fcc Ca in Fm-3m | rVV10 | net magnetic moment: 0.00 μB per atom
MoF₅ (molybdenum fluoride) in C2/m, monoclinic | revPBE (remark: it relaxed far from the starting structure) | net magnetic moment: 0.00 μB per atom
A15 Nb3Sn in Pm-3n | vdW-DF3-opt2 | net magnetic moment: 0.00 μB per atom
FeSi2 in Cmce | MS2 | net magnetic moment: 0.00 μB per atom